First-principles data

Task: estimate the HSE06 hybrid DFT result for In2Ta in P6222.
Answer: density of states within about 0.2 eV of the Fermi level 0.498 states/eV per atom

Q: What does r²SCAN+D3(BJ) give for AsSF in P21?
A: The hole mass (harmonic mean over directions) is 1.160 m_e.

Task: estimate the PET-OMAD-S (machine-learned potential) result for TaMo15 in Pm-3m.
Answer: lowest optical phonon at the zone centre (negative if imaginary) 131.3 cm⁻¹

Q: What does r2SCAN meta-GGA give for Zn4Cd2SeTe5 in P3m1 (remark: without LO-TO splitting)?
A: The highest zone-center phonon is 220 cm⁻¹.

Q: What does PET-OMAD-S (machine-learned potential) give for GaCu2AuS4 in P1?
A: The bulk modulus is 87 GPa.

Q: What does optB88-vdW give for AgNi in Pmma (spins alternating (010) planes)?
A: The theoretical band gap is 0.0 eV.

Task: estimate the HSE06+D3 result for Xe in Im-3m (+2.4% shear strain between [001] and [110]).
Answer: electron effective mass 0.46 electron masses

Q: What does r2SCAN meta-GGA give for Zr2Sc2O7 in Fd-3m (remark: doubtful)?
A: The hole mass (harmonic mean over directions) is 1.134 m_e.

Q: What does DFT-LDA give for BiLi9Sb2 in Immm (remark: doubtful)?
A: The electron effective mass is 0.37 electron masses.

Q: What does SevenNet-l3i5 (machine-learned potential) give for Al2CoMn in P4/mmm?
A: The formation energy is -0.5 eV per atom.

Task: estimate the r²SCAN-L result for NiIrSr in Imma (-1.6% uniaxial strain along [100]).
Answer: density of states within about 0.2 eV of the Fermi level 0.685 states/eV per atom

Task: estimate the PET-OMat-S (machine-learned potential) result for AlScAgLiS4 in I-4.
Answer: bulk modulus 47 GPa

Q: What does DFT (PBEsol) give for CaLaAuSSe2 in Cmcm (at 4 GPa)?
A: The hole mass (harmonic mean over directions) is 0.502 m_e.

Q: What does DFT (PBEsol) give for TiSrN2O8 in C2/c (-3.6% biaxial strain in the (100) plane, other dimensions held) (remark: doubtful)?
A: The electron effective mass is 3.54 electron masses.

Q: What does evGW0@r²SCAN give for AlAgMgSe3 in Cm?
A: The theoretical smallest direct gap is 2.397 eV.

Q: What does DFT-LDA give for ZnCuRuMg in Pmmm?
A: The volume is 13 Å³ per atom.